Simulation summary

compound, symmetry, system, functional, result, experiment
gamma-InSe, -, sheared by +1.5% between the [1-100] and [0001] axes, HSE06+D3, calculated smallest direct gap 1.220 eV; energy difference ΔE with respect to the unstrained lattice 0.116 meV per atom; shearing stress (τ) 0.084 GPa, "unstrained InSe (rhombohedral, R3m): smallest direct gap 1.35 eV"
SnCdAu2Te4, I-42m, -, r²SCAN, volume 33.3 Å^3/atom, -
HgZnCdSe3, Cc, +2% uniaxial strain along [010], HSE, volume 27.2 Å^3/atom, -
Al6TeO12, R-3, -, GGA-PBEsol, Θ_D (elastic) 795.2 K, -
SrCdSn2O6, R3, -, r²SCAN, volume 13.9 Å^3/atom, -
ZnRu2V, P4/mmm, -, MACE-MPA-0 (machine-learned potential), volume 13.7 Å^3/atom, -
TeAsCl, P6_3mc, -1.2% axial strain in the [1-100] direction, r2SCAN+rVV10, calculated energy gap 1.39 eV, -
AlGa7S8, P3m1, -, DFT-LDA, effective mass of electrons 0.60 mₑ, -